Calculated properties

* Ti₃TaN₄ (space group Pm-3m): DFT-r2SCAN phonon energy below which half of the resistivity at 77 K lies 17 meV
* ZnTeO₄ (space group C2/c), evaluated at temperature T = 300 K: DFT-r2SCAN median speed (heat carriers along the best direction) 2.7 km/s, median lifetime (heat carriers along the best direction) 7.1 ps
* ordered In₀.₅Ga₀.₅As₀.₅P₀.₅ (space group R3m), evaluated at temperature T = 300 K: r²SCAN+rVV10 cubic forces at classical thermal displacements percent of harmonic 17, four phonon percent of heat carrying phonons scattering 14, tunnelling percent of conductivity 0.00
* Ba3SrMg4F16 (space group Cm): DFT-r2SCAN powder d 0.05 pm/V, largest d with pump and harmonic polarised alike 0.08 pm/V, Miller ratio 0.028 pm/V
* Mg₂GaTaN₄ (space group Pmn2₁), evaluated at temperature T = 600 K: DFT-r2SCAN frequency below which heat is carried (50%) 70 cm-1, frequency below which heat is carried (90%) 181 cm-1
* KCa(CO₃)F (space group P-6m2): DFT-r2SCAN vibrational free energy (50 K) 80 meV/atom, vibrational free energy (100 K) 78 meV/atom, vibrational free energy (200 K) 65 meV/atom, vibrational free energy (298 K) 45 meV/atom, vibrational free energy (600 K) -52 meV/atom, vibrational free energy (1000 K) -233 meV/atom
* PrZr₂F₁₁ (space group Ibam): DFT-r2SCAN rms displacement along one axis at 0 K (Pr) 0.031 Å, rms displacement along one axis at 0 K (Zr) 0.033 Å, rms displacement along one axis at 0 K (F) 0.069 Å
* V3MoS8 (space group Cm): r²SCAN+rVV10 volume 17.6 Å³/atom